First-principles data

Crystal	Symmetry	System	Theory	Result
NbVPt2	P4/mmm	-	HSE	lowest zone-center optical phonon frequency (negative if imaginary) 90.75 cm⁻¹
VMoNbS<sub>6</sub>	No. 8	-1% equibiaxial strain in (001)	r²SCAN+D3(BJ)	lowest zone-center optical phonon frequency (negative if imaginary) 124.6 cm⁻¹
CaBi<sub>2</sub>O<sub>6</sub>	No. 162	-1% equibiaxial strain in (0001)	GGA-PBEsol	lowest zone-center optical phonon frequency (negative if imaginary) 70.74 cm⁻¹
NaPbSeCl	No. 160	-	GGA-PBEsol	lowest zone-center optical phonon frequency (negative if imaginary) 73.65 cm⁻¹; one-third of the trace of the high-frequency dielectric tensor 5.840; lattice thermal conductivity (κ<sub>xx</sub> + κ<sub>yy</sub> + κ<sub>zz</sub>)/3 at 300 K 0.962 W/m-K; lattice thermal conductivity perpendicular to the c axis at 300 K 1.090 W/m-K; κ<sub>L</sub> along the c axis at 300 K 0.706 W/m-K; isotopically pure lattice thermal conductivity κ<sub>pure</sub> at 300 K, averaged over x, y and z 0.964 W/m-K
SrZn<sub>5</sub>	No. 191	keeping the SrPt<sub>5</sub> lattice	PET-OMat-S (machine-learned potential)	lowest zone-center optical phonon frequency (negative if imaginary) 76.45 cm⁻¹
Cu<sub>3</sub>N (copper nitride)	No. 221	-	GGA-PBEsol	lowest zone-center optical phonon frequency (negative if imaginary) 89.48 cm⁻¹
InAl<sub>3</sub>P<sub>3</sub>As	No. 25	under an applied pressure of 1.5 GPa	r²SCAN	lowest zone-center optical phonon frequency (negative if imaginary) 74.67 cm⁻¹; one-third of the trace of the high-frequency dielectric tensor 7.994; long-wavelength index of refraction (isotropic average) 2.827
chalcopyrite zinc silicon phosphide	No. 122	+0.8% [100] uniaxial strain	GGA-PBEsol	lowest zone-center optical phonon frequency (negative if imaginary) 101.2 cm⁻¹; lattice thermal conductivity (κ<sub>xx</sub> + κ<sub>yy</sub> + κ<sub>zz</sub>)/3 at 300 K 25.98 W/m-K; lattice thermal conductivity perpendicular to the c axis at 300 K 25.31 W/m-K; κ<sub>L</sub> along the c axis at 300 K 27.33 W/m-K; isotopically pure lattice thermal conductivity κ<sub>pure</sub> at 300 K, averaged over x, y and z 26.91 W/m-K